Compound & Space group & Case & Functional & DOS near E$_{F}$ (about ±0.2 eV) [states/eV per atom] \\
\hline
Ni2Au3Al3 & P4mm & (110) surface, 11.5 Å film & GGA-PBEsol & 0.438 \\
TaTiSi$_{4}$(110) & F222 & 6.2 Å thick film & LDA & 0.620 \\
Ge$_{2}$SiC(100) & Pmn2$_{1}$ & 6.2 Å thick film & LDA & 0.212 \\
NbHfCN(11$\bar{2}$0) & R3m & 6.3 Å thick film & GGA-PBEsol & 0.428 \\